Calculated properties

Crystal, Symmetry, Functional, Mean distance from Mo to its 4 nearest neighbours [Å], Mean distance from W to its 4 nearest neighbours [Å]
La3MoW2N6, C2/m, r2SCAN meta-GGA, 2.038, 2.010